DFT results

r2SCAN meta-GGA gives Fe2MnLa2 (C2/m, monoclinic) a largest sphere-integrated spin magnetisation of 3.69 Bohr magnetons.

r2SCAN+U predicts that Mn2O(BO3) (P21/c) has a largest sphere-integrated spin magnetisation of 4.16 Bohr magnetons and a stabilization energy of the best altermagnetic state over the best competing magnetic state of -20 meV per magnetic atom.

r2SCAN meta-GGA predicts that Ir2Fe (C2/m, monoclinic) has a largest sphere-integrated spin magnetisation of 3.08 Bohr magnetons.

r2SCAN meta-GGA gives Gd3Cu4Sn4 (Immm) a largest sphere-integrated spin magnetisation of 7.13 Bohr magnetons.

r2SCAN meta-GGA predicts that Zn9AgMn2 (P4/mmm, tetragonal) has a largest sphere-integrated spin magnetisation of 3.58 Bohr magnetons.

r2SCAN+U predicts that U3O8 (Cmcm) has a largest sphere-integrated spin magnetisation of 0.90 Bohr magnetons.

r2SCAN meta-GGA predicts that Ag2KCs3F9 (P-3m1, trigonal) has a largest sphere-integrated spin magnetisation of 0.62 Bohr magnetons.

r2SCAN+U predicts that MnGeTeO6 (P312, trigonal) has a largest sphere-integrated spin magnetisation of 4.35 Bohr magnetons.

r2SCAN+rVV10 predicts that CuN2F2 (C2/m, monoclinic) has a largest sphere-integrated spin magnetisation of 0.76 Bohr magnetons.

r2SCAN meta-GGA gives TiCdGdSbO7 (Imma, orthorhombic) a largest sphere-integrated spin magnetisation of 6.84 Bohr magnetons, an average spin splitting within 1 eV below the valence band maximum of 0.019 eV, an average spin splitting in the lowest 1 eV of unoccupied states of 0.006 eV and a stabilization energy of the best altermagnetic state over the best competing magnetic state of 0.0 meV per magnetic atom.

r2SCAN+U gives Cr2PO4Br (P2_1/c, monoclinic) a largest sphere-integrated spin magnetisation of 3.13 Bohr magnetons and a stabilization energy of the best altermagnetic state over the best competing magnetic state of -8.3 meV per magnetic atom.

r2SCAN+U predicts that NiMg2SrF8 (Cmmm, orthorhombic) has a largest sphere-integrated spin magnetisation of 1.76 Bohr magnetons.